[LDA on r²SCAN+rVV10 geometries] Al on the Hf sublattice at the 180° domain boundary on (010) in polar orthorhombic HfO2 (Pca2_1, No. 29), tetragonal pattern retained, polar layers in registry, +1% biaxial strain perpendicular to the polar axis, charge state -1, defect at fractional (0, 0, 0) of the non-polar parent, 53 Å² of wall area per defect, wall motion with oxygen remaining inside its cation tetrahedron (remark: not checked against measurements; may be far too low, as this method favours a form midway through the step): domain-wall propagation barrier in the absence of the defect, at equal wall area = 0.255 eV